Calculated properties

Compound & Symmetry & Functional & V/N [Å³ per atom] \\
\hline
Ag2Se5Sr2Zr & C2/m & r2SCAN & 25.4 \\
Au3InBi & P3m1 & PBEsol & 22.4 \\
C4HfMo2N2Ti3 & C2 & MACE-MPA-0 (machine-learned potential) & 10.5 \\
Hg4Se3Te3Zn2 & Cm & PET-MAD-S 1.6 (machine-learned potential) & 30.2 \\
CrIr3 & P6_3/mmc & MACE-MPA-0 (machine-learned potential) & 13.8 \\
Pd3Pt3W2 & C222 & EAM (force field) & 15.8 \\
MgHgS2 & Cm & r2SCAN & 24.2 \\
Al3NbRh2 & P4/mmm & PBEsol & 14.2 \\
AgTa & Pm-3m & r2SCAN & 17.6 \\
As4Ir4Se3Te & R3 & PBEsol & 18.0 \\
Pd2Se3S & P-3m1 & r²SCAN+D3(BJ) & 19.2 \\
AgBi2CuIn12 & I4/mmm & PBEsol & 24.6 \\
Pd3In2Sb & Cmcm & PET-OMat-S (machine-learned potential) & 20.9 \\
Ge2SeTe & Cm & r2SCAN & 25.8 \\
IrLa3Ni2Sn3 & P-62m & MACE-MPA-0 (machine-learned potential) & 22.8 \\
Mo2N6TiZr3 & C2/m & r2SCAN & 11.3 \\